DFT results

At the LDA level, SnSbBr (space group P3m1) shows an average volume per atom of 30 Å³ per atom.